Simulation summary

- rock-salt VC in Fm-3m, cubic: PET-MAD-S 1.6 (machine-learned potential) (remark: without LO-TO splitting) highest zone-center phonon 510 cm⁻¹
- monoclinic SrCoSi2O6 in C2/c, monoclinic: PBE+U magnetic moment 0.30 μB per atom
- orthorhombic HfSiO4 in Cmmm, orthorhombic: PET-MAD-S 1.6 (machine-learned potential) lowest optical phonon at the zone centre (negative if imaginary) 150.6 cm⁻¹
- HfZr3S8 in P-43m: GGA-PBEsol electron effective mass 0.36 electron masses
- cubic Cu3HgC in Pm-3m, cubic, -1.2% biaxial strain parallel to (001): GGA-PBE volume 12.7 Å³ per atom
- monoclinic ordered In0.5Ga0.25Al0.25P in Cm, monoclinic: r²SCAN hole mass (harmonic mean over directions) 0.241 m_e
- monoclinic ordered Mg2Cd0.5Hg0.5As2 in Pm, monoclinic: MACE-MPA-0 (machine-learned potential) shear modulus (Hill average) 12.67 GPa, Young's modulus (Hill average) 35.00 GPa, Poisson's ratio (Hill average) 0.381, longitudinal speed of sound in a polycrystal 3.537 km/s, transverse speed of sound in a polycrystal 1.553 km/s, elastic Debye temperature 185.1 K
- BiTeCl in P63mc, +0.75% uniaxial strain along [0001]: r2SCAN+D3(BJ) hole mass (harmonic mean over directions) 0.820 m_e, energy relative to the unstrained cell 0.108 meV/atom, uniaxial stress, positive in tension 0.140 GPa
- monoclinic SiGeN2O in P2_1, monoclinic, +2% biaxial strain parallel to (100): GGA-PBEsol electron effective mass 0.41 electron masses
- orthorhombic ordered AlP0.75As0.25 in Amm2, orthorhombic: WC electron effective mass 0.30 electron masses
- orthorhombic ordered Sn0.75Ge0.25O2 in Pmmm, orthorhombic: HSE06@PBE computed band gap 2.15 eV
- BiSb3SeTe5 in Cm: PET-OMAD-S (machine-learned potential) (remark: doubtful: it includes the strain energy of another functional's geometry) formation energy -0.12 eV per atom
- Sc3In2N5 in I4/mmm, +1.5% biaxial strain in the (001) plane: PET-MAD-S 1.6 (machine-learned potential) volume 12.0 Å³ per atom
- ordered NbTe1.5Se0.5, 2D slab: r²SCAN (remark: doubtful) work function 4.83 eV
- orthorhombic VNbO4 in Cmmm, orthorhombic, -1% biaxial strain parallel to (010): GGA-PBEsol volume 10.6 Å³ per atom
- trigonal SnPtS2Se2 in P3m1, trigonal, +1.2% strain applied along the [1-100] axis: PBE+D3(BJ) energy relative to the unstrained cell 1.142 meV/atom, uniaxial stress, positive in tension 1.409 GPa